Computed values

## shorted ferroelectric capacitor with P4mm BaTiO3(001) meeting the terminal Ir plane of IrAl(001) at both interfaces, ferroelectric thickness 17 cation layers, BaO terminal planes, CsCl-structure IrAl contacts strained to match the film, ideally abrupt interfaces, one domain
LDA on r2SCAN+rVV10 geometries results
remark: not checked against measurements; the electrode is strained by up to 6.2%; carriers spilled into the film in r2SCAN+rVV10, so barriers and fields reflect a pinned band edge, not the interface
through-thickness electric field in the film (positive along P, negative against it): 2.3 MV/cm

## O vacancy near the amorphous HfO2/amorphous In3GaZn2O8 interface, z = 5.0 Å into a-In3GaZn2O8 (z = 0 at interface 1), bonding neighbors: 3 Ga, 1 Zn
HISS results
remark: one site in one model; shallow levels aren't counted; the defect moves or rebonds away from this site; a lower structure may be missing
q for E_VBM ≤ E_F ≤ E_CBM in a-In3GaZn2O8: 2 e

## amorphous In-Ga-Zn oxide (In:Ga:Zn = 5:1:6), O atom (bonded to 2 In and 2 Zn; 2.74 Å from the defect) at an O vacancy holding one H (charge -1; as H on metal; the missing O was bonded to 3 In; nearest metals In at 1.9 Å, In at 2.2 Å, In at 2.4 Å, In at 2.5 Å and Ga at 3.6 Å)
LAK on r2SCAN geometries results
remark: such values missed their lab check; a learned potential made the glass; it may ionize in a larger cell; metals trap two of the electrons, and in HSE06 such forms are almost never as stable as charge +1; includes a lasting rearrangement of the glass
¹⁷O NMR quadrupolar coupling parameter C_Q: 1.06 MHz

## amorphous oxide with a metal composition of In:Ga:Zn = 2:3:1, Ga atom (neighbours O at 1.83, 1.83, 1.84 and 1.86 Å; nearest metal Ga at 2.84 Å; 4.58 Å from the defect) at an O vacancy (charge +1; the missing O was bonded to 1 In and 2 Ga; nearest metals Ga at 1.8 Å, In at 1.9 Å, Ga at 2.8 Å, Ga at 3.2 Å and Ga at 3.6 Å)
HSE06 on r2SCAN geometries results
remark: not checked against measurements; a learned potential made the glass; this method's Ga and In couplings were 30 to 70% too small in two measured radicals; the isotropic part lacks core polarization; this form is never the stable one in HSE06
isotropic ⁶⁹Ga hyperfine interaction A_iso: 25.3 MHz
gallium-69 principal hyperfine value of least magnitude: 23.6 MHz
intermediate-magnitude ⁶⁹Ga A-tensor principal component: 24.1 MHz
largest-magnitude principal value of the ⁶⁹Ga hyperfine tensor: 28.1 MHz

## amorphous oxide with a metal composition of In:Ga:Zn = 1:3:6, Ga atom (bonded to 4 O; 3.65 Å from the defect) at interstitial H (charge +1; as a hydroxyl; nearest metals Zn at 2.5 Å, Zn at 2.5 Å, In at 2.7 Å, Ga at 2.9 Å and Zn at 3.0 Å)
LAK on r2SCAN geometries results
remark: such values missed their lab check; a learned potential made the glass; the structure isn't a minimum in HSE06
⁷¹Ga C_Q: 16.9 MHz

## InAs(110) clean surface, reaction Ga(CH3)3(g) → Ga(CH3)2* + CH3* (dissociative adsorption; Ga(CH3)2 goes to the As atom and CH3 to the In atom) at two bonded surface atoms (bare In and bare As), slab model with a 1.57 nm² lateral cell
transition-state theory on r2SCAN+rVV10 results
remark: this method missed its lab check on barriers
log10 of the reaction rate per free site in s⁻¹ from the gas at 1 Torr and 400 °C: 3.7
log10 of the reaction rate per free site in s⁻¹ from the gas at 1 Torr and 550 °C: 3.0
log10 of the reaction rate per free site in s⁻¹ from the gas at 1 Torr and 700 °C: 2.5
log10 k (s⁻¹) for barrier crossing from the adsorbed state, 400 °C: 9.4
log10 k (s⁻¹) for barrier crossing from the adsorbed state, 550 °C: 10.0
log10 k (s⁻¹) for barrier crossing from the adsorbed state, 700 °C: 10.4

## clean Ru(0001), reaction [C2H3O2]* + Ru(tmm)(CO)3 → [C2H3O2]Ru(tmm)(CO)2* + CO (Ru(tmm)(CO)3 = tricarbonyl(trimethylenemethane)ruthenium) at a full inhibitor layer of acetic acid (bound by AcOH → C2H3O2* + ½ H2; 7.6 per nm²), less one molecule per cell,, in-plane cell area 1.57 nm², pressure of the gas 10 Pa
transition-state theory on r2SCAN+rVV10 results
remark: not checked against measurements; an unconfirmed saddle; with estimated vibrations
common logarithm of the net per-site reaction rate in s⁻¹ at 150 °C, competition from other reactions ignored: -24.7
common logarithm of the net per-site reaction rate in s⁻¹ at 250 °C, competition from other reactions ignored: -20.3
common logarithm of the net per-site reaction rate in s⁻¹ at 350 °C, competition from other reactions ignored: -17.2

## two-atom system of uncharged Al and Zn in free space, lowest-lying state found, measured from the free-atom dissociation limit
scalar-relativistic Hartree-Fock results
remark: not checked against measurements
interaction energy ΔE_int at 0.5 Å: 770.1 eV
interaction energy ΔE_int at 0.6 Å: 450.9 eV
interaction energy ΔE_int at 0.7 Å: 271.7 eV
interaction energy ΔE_int at 0.8 Å: 159.7 eV
interaction energy ΔE_int at 0.9 Å: 96.13 eV
interaction energy ΔE_int at 1 Å: 60.31 eV

## alpha-gallium(III) nitride, germanium atom occupying a nitrogen lattice site, ground-state structure at each charge state q
HSE results
remark: not checked against measurements
(0/1−) charge transition level above the VBM: 1.90 eV
∂(ε(0/-1) − E_VBM)/∂P: 8 meV/GPa
∂(E_CBM − ε(0/-1))/∂P: 31 meV/GPa

## a 2-atom Cu cluster on Cu(111), lowest form found, unreacted with the surface
GGA-PBEsol results
remark: the same calculation in r2SCAN+rVV10 missed its lab check
cluster binding energy per atom vs. separated adatoms on the surface (positive = bound): 0.12 eV
ΔE for detaching one adatom to infinite separation on the surface: 0.24 eV
E_form per atom (vs. bulk metal): 0.84 eV
binding energy per atom relative to free atoms (positive = bound): 3.24 eV

## β-silicon nitride, iron atom occupying a silicon lattice site, charge 0, spin 2, about Cs symmetry, nucleus: Si with 4 N at 1.73 to 1.74 Å, 3.02 Å from the atom with the most spin
r2SCAN on HSE06 geometries results
remark: the ground state is unsure
integrated spin magnetization in the atom's Voronoi volume: 0.009 electrons

## a 5-atom Mo cluster on α-cristobalite SiO2(101) with 4.9 NH2 per nm², unreacted with the surface
GGA-PBEsol results
remark: the same calculation in r2SCAN+rVV10 missed its lab check; may include a change of the surface itself; rests on an intact structure that is metastable against reacting with the surface; the surface is metastable, as it has a lower form
energy of the heaped or upright form less the flat-lying form: -1.57 eV

## bare TiN(100), Si atom (bonded to N and 3 C) of intact adsorbed SiMe3(NMe2), coverage 0.86 per nm²
RPBE ΔSCF on r2SCAN+rVV10 geometries results
remark: not checked against measurements; the hole is probably overscreened in this small cell
core-level Si 2p3/2 binding-energy shift (relative to Si bonded to N and 3 C in gaseous SiMe3(NMe2), after adding the adsorbate-free surface's work function): -0.75 eV

## reaction LaFCl2(g) → LaCl2(g) + F(g)
r2SCAN-D4//ωB97X-D3(BJ) results
remark: not checked against measurements
BDE(0 K): 6.73 eV

## CH3CHCHC(ads) on Si-terminated TiSi2(111), C54 phase
optB88-vdW//rev-vdW-DF2 results
remark: the same calculation in rev-vdW-DF2 missed its lab check
energy of formation from CH4(g) and H2(g): 3.81 eV

## alpha-aluminum oxide (space group R-3c, No. 167), pair made of a carbon atom occupying an oxygen lattice site and a gallium atom occupying an aluminum lattice site, charge -2, C1 symmetry, local vibrational mode: the highest of 2
r²SCAN results
remark: its lab check passed, but had no case like this; the structure may be metastable in r2SCAN
harmonic isotopic shift Δν relative to ¹²C on ¹³C labeling of the defect's C atom: -32.5 cm^-1

## InGaZnO4 (amorphous), O atom (bonded to 1 In, 1 Ga and 2 Zn; to 1 Ga and 2 Zn without the defect; 3.64 Å from the defect) at an O vacancy holding one H (charge -1; as H on metal; the missing O was bonded to 3 In and 1 Zn; nearest metals Zn at 1.7 Å, In at 2.0 Å, In at 2.3 Å, In at 2.3 Å and Zn at 3.0 Å)
HSE06 on r2SCAN geometries results
remark: such values missed their lab check; a learned potential made the glass; it may ionize in a larger cell; metals trap two of the electrons, and in HSE06 such forms are almost never as stable as charge +1; the sign means little, as η is near 1
¹⁷O NMR quadrupolar coupling parameter C_Q: -1.45 MHz

## gaseous Ru(C2H4)(CO), name: carbonyl(ethylene)ruthenium
binary-encounter-Bethe (BEB) theory on Hartree-Fock orbitals with an ωB97M-V threshold results
remark: not checked against measurements; Hartree-Fock's electronic state may differ from DFT's; a ground state's spin is unsure
maximum total ionisation cross section by electron impact: 14.9 Å²
electron energy at the ionization cross section maximum: 76 eV

## wurtzite zinc(II) oxide, lead atom occupying a zinc lattice site
r2SCAN with HSE06 band edges results
remark: such peaks were too low in GaN
luminescence band maximum for radiative capture of a hole by the defect with charge 0: 0.86 eV

## the reaction CH3C(O)CHCCHC* + O* → CH2C(O)CHCCHC* + OH* on Ir(111)
rev-vdW-DF2 results
remark: not checked against measurements
reaction energy relative to isolated adsorbed species, without coadsorbate interactions: 0.11 eV

## In2O3(111) (bixbyite, hydroxylated, 3.4 bridging OH/nm²), band of the bend of OH bonded to three In (the lower in wavenumber of 2 such; 3 modes per cell) at the reacting site before the step O-H* + HfCl4 → O-HfCl3* + HCl, computational cell 1.8 nm² in area
r2SCAN+rVV10 results
remark: not checked against measurements
IR intensity per cell from the dynamic dipole normal to the surface: 5.3 km/mol

## SiH3 adsorbed on Ni-terminated δ-Ni2Si(100) (axes b < a < c)
rev-vdW-DF2 results
shortest interfacial Si–Ni bond, adsorbate Si to surface Ni: 2.25 Å
shortest interfacial H–Ni bond, adsorbate H to surface Ni: 1.64 Å
length of the longest Si-H bond within the adsorbed species: 1.66 Å

## gaseous IrCl(PF3)2, name: chlorobis(trifluorophosphine)iridium
ωB97X-D3(BJ) results
Ir-Cl internuclear distance: 2.231 Å
Ir–P distance (center to ligand): 2.100 Å
Cl-Ir-P bond angle: 137 deg
θ(P–Ir–P): 86 deg

## amorphous oxide with a metal composition of In:Ga:Zn = 2:1:1, Zn atom (bonded to 5 O; 2.65 Å from the defect) at an O vacancy (charge +2; the missing O was bonded to 2 In and 1 Ga; nearest metals In at 2.2 Å, Ga at 2.7 Å, Zn at 2.7 Å, In at 2.7 Å and Zn at 3.0 Å)
r²SCAN results
remark: not checked against measurements; a learned potential made the glass; without the cell's charged background, about 0.2 eV higher per unit of positive charge; with the core hole its sign may differ
Zn 1s binding energy shift in the initial-state approximation, relative to the Zn mean in the pristine film: 0.40 eV
defect-induced initial-state shift in the Zn 1s binding energy of the same atom: 0.23 eV